MACE-MPA-0 (machine-learned potential) gives InAlSb2 [R3m] (+0.75% biaxial strain in the (0001) plane) an atomic volume of 33.2 Å³/atom.

PBE+D3(BJ) predicts that In2TeSe [R3m] (ε_biax = -1.5% in the (0001) plane) has a strain perpendicular to the (0001) plane of 1.124 %.